Computed values

Crystal, Case, Method, Remark, Apparent activation energy relative to the separated reactants [eV], Activation energy E_a referenced to the adsorbed state [eV]
"methylated amorphous SiO2 (a model of SiOCH), with 2.8 Si-CH3 and 1.4 OH per nm²", "reaction [C2H3O2]* + Hf(NMe2)4 → NMe2* + [C2H3O2]Hf(NMe2)3 (Hf(NMe2)4 = tetrakis(dimethylamido)hafnium) at a full inhibitor layer of acetic acid (bound by AcOH + OH* → C2H3O2* + H2O; 0.7 per nm²), 1.45 nm² cell", optB88-vdW//r2SCAN+rVV10, not checked against measurements; a higher saddle may lie on the way; an unconfirmed saddle; one patch of a glass that a learned potential made; the slab may have a lower form, 0.09, 1.18